DFT-HSE06 predicts that monoclinic Sc2FeSnSi (C2/m) has a calculated bandgap energy of 0.00 eV.

r²SCAN+U+rVV10 gives Tl2MnCl6 (Fm-3m) a Mn spin moment magnitude (with SOC) of 3.12 Bohr magnetons.